L10 PdPt (P4/mmm) by PBE (remark: doubtful: it includes the strain energy of another functional's geometry) -> mixing enthalpy (reference states: Pt and Pd, both in space group Fm-3m) -20.25 meV/atom